Simulation summary

r2SCAN on HSE06 geometries gives Tc on Hf's site in monoclinic HfO2 [P21/c] (charge -1, spin 1, about C1 symmetry, nucleus: O with 3 Hf at 2.08 to 2.13 Å, 2.66 Å from the atom with the most spin) a quadrupole coupling eQVzz/h of ¹⁷O of 1.48 MHz and a net spin on the atom (in its Voronoi cell) of 0.046 electrons.

DD-PBE0 on HSE06 geometries predicts that a vanadium substitutional on Hf in zircon-type hafnium orthosilicate (charge -2, spin 3/2, about C2v symmetry, nucleus: O with 1 Si at 1.60 Å, 1 V at 2.12 Å and 1 Hf at 2.16 Å, 2.12 Å from the atom with the most spin, mean of 2 alike) (remark: the sign means little, as η is near 1) has a quadrupole coupling eQVzz/h of ¹⁷O of -2.63 MHz.

r2SCAN on HSE06 geometries predicts that Rh on Al's site in α-Al2O3 [R-3c] (charge -2, spin 1, about C3 symmetry, nucleus: O with 3 Al at 1.76 to 1.88 Å and 1 Rh at 2.13 Å, 2.13 Å from the atom with the most spin, mean of 3 alike) has a quadrupole coupling eQVzz/h of ¹⁷O of 1.93 MHz and a net spin on the atom (in its Voronoi cell) of 0.057 electrons.

r2SCAN on HSE06 geometries gives a pair made of a Mg substitutional on Ga and a Ga self-interstitial in monoclinic gallia (charge +1, spin 1/2, on the Ga site with 6 O at a mean 2.00 Å, about C1 symmetry, nucleus: O with 3 Ga at 1.82 to 1.84 Å, 1.82 Å from the atom with the most spin) (remark: this charge is never the stable one) a quadrupole coupling eQVzz/h of ¹⁷O of 6.09 MHz and a net spin on the atom (in its Voronoi cell) of 0.055 electrons.